| Compound | Case | Theory | Remark | Overall reaction energy per atom removed [eV] |
|---|---|---|---|---|
| fluorinated α-Al2O3(0001), with 15.3 F per nm² | reaction Al* + 3 F* + 3 HI(g) → Al vacancy + AlI3(g) + 3 HF(g) at a top Al atom (originally bonded to 3 O and 3 F), 1.37 nm² cell | ωB97M-V//r2SCAN+rVV10 | r2SCAN+rVV10 missed its lab check on which materials etch | 5.64 |